crystal & space group & functional & result \\
\hline
iridium palladium silicide (IrPdSi) & F$\bar{4}$3m & DFT-LDA & C44 62.87 GPa; Poisson's ratio (Hill) 0.340; longitudinal sound velocity v$_l$ (polycrystalline) 5.386 km s⁻¹; polycrystalline transverse sound velocity 2.652 km s⁻¹; elastic Debye temperature θ$_D$ 363.4 K \\
InGa$_4$AsP$_4$ & R3m & PET-OMat-S (machine-learned potential) & C44 35.90 GPa; Poisson's ratio (Hill) 0.248; empirically estimated Vickers hardness 6.107 GPa; longitudinal sound velocity v$_l$ (polycrystalline) 5.262 km s⁻¹; polycrystalline transverse sound velocity 3.044 km s⁻¹; elastic Debye temperature θ$_D$ 356.1 K \\
niobium aluminum gallium germanide (Nb$_8$AlGaGe$_2$) & P422 & PET-MAD-S 1.6 (machine-learned potential) & C44 115.2 GPa; max. Γ phonon freq. (computed cell) 405.1 cm-1; Poisson's ratio (Hill) 0.241; longitudinal sound velocity v$_l$ (polycrystalline) 6.081 km s⁻¹; polycrystalline transverse sound velocity 3.553 km s⁻¹; elastic Debye temperature θ$_D$ 455.4 K \\
VIrMn intermetallic & P6$_3$/mmc & SevenNet-0 (machine-learned potential) & C44 25.61 GPa; Poisson's ratio (Hill) 0.377; longitudinal sound velocity v$_l$ (polycrystalline) 4.616 km s⁻¹; polycrystalline transverse sound velocity 2.050 km s⁻¹; elastic Debye temperature θ$_D$ 294.7 K \\
Zn3InAlSe6 & R3 & PET-OMat-S (machine-learned potential) & C44 19.27 GPa; Poisson's ratio (Hill) 0.260; longitudinal sound velocity v$_l$ (polycrystalline) 3.707 km s⁻¹; polycrystalline transverse sound velocity 2.111 km s⁻¹; elastic Debye temperature θ$_D$ 236.9 K \\
CaCdGa$_3$ intermetallic & I$\bar{4}$m2 & PET-MAD-S 1.6 (machine-learned potential) & C44 26.55 GPa; Poisson's ratio (Hill) 0.279; longitudinal sound velocity v$_l$ (polycrystalline) 4.024 km s⁻¹; polycrystalline transverse sound velocity 2.228 km s⁻¹; elastic Debye temperature θ$_D$ 268.4 K \\
Na2MgSbH & P4/mmm & PET-MAD-S 1.6 (machine-learned potential) & C44 35.66 GPa; Poisson's ratio (Hill) 0.165; longitudinal sound velocity v$_l$ (polycrystalline) 4.576 km s⁻¹; polycrystalline transverse sound velocity 2.900 km s⁻¹; elastic Debye temperature θ$_D$ 355.4 K \\
In$_5$Ga$_2$As$_3$Bi$_4$ & R3m & PET-MAD-S 1.6 (machine-learned potential) & C44 20.15 GPa; Poisson's ratio (Hill) 0.289; longitudinal sound velocity v$_l$ (polycrystalline) 3.307 km s⁻¹; polycrystalline transverse sound velocity 1.802 km s⁻¹; elastic Debye temperature θ$_D$ 188.1 K \\
Ta$_8$Ag intermetallic & I4/mmm & EAM (force field) & C44 81.45 GPa; Poisson's ratio (Hill) 0.335; longitudinal sound velocity v$_l$ (polycrystalline) 4.019 km s⁻¹; polycrystalline transverse sound velocity 2.000 km s⁻¹; elastic Debye temperature θ$_D$ 254.4 K \\
potassium iridium sulfide (KIrS$_2$) & P6$_3$/mmc & PET-OMAD-S (machine-learned potential) & C44 32.93 GPa; Poisson's ratio (Hill) 0.278; longitudinal sound velocity v$_l$ (polycrystalline) 4.379 km s⁻¹; polycrystalline transverse sound velocity 2.428 km s⁻¹; elastic Debye temperature θ$_D$ 299.5 K \\
Ca6MgCd3In2 & I4mm & SevenNet-0 (machine-learned potential) & C44 14.33 GPa; Poisson's ratio (Hill) 0.334; longitudinal sound velocity v$_l$ (polycrystalline) 3.382 km s⁻¹; polycrystalline transverse sound velocity 1.687 km s⁻¹; elastic Debye temperature θ$_D$ 183.3 K \\
SrAgCuSi2 & I-4m2 & SevenNet-l3i5 (machine-learned potential) & C44 37.26 GPa; Poisson's ratio (Hill) 0.319; longitudinal sound velocity v$_l$ (polycrystalline) 4.599 km s⁻¹; polycrystalline transverse sound velocity 2.372 km s⁻¹; elastic Debye temperature θ$_D$ 295.8 K \\